First-principles data

Formula, Space group, Method, Result
ZnNbN, P4mm, DFT-r2SCAN, D_calc 7.27 g/cm^3; energy above the lowest-energy combination of other phases 311 meV atom⁻¹; cohesive energy (E_coh) 4.81 eV/atom; density of states at the Fermi level 0.05 per eV per atom
YMn3GaGe, P-6m2, DFT-r2SCAN, D_calc 6.20 g/cm^3; cohesive energy (E_coh) 3.78 eV/atom; density of states at the Fermi level 0.479 per eV per atom